Computed values

With PBEsol+D3(BJ), we obtain for Si at the P position (Si_P) in α-SrGeP2O8 (1 out of 8) a net spin moment of the cell of 0.994 μB and a largest spin moment on one atom of 0.599 μB.
Calculations on the (110) surface of Cs2Ga2As2O (C2/m) (3.8 Å film) with DFT (LDA) yield an ionization potential of 3.17 eV.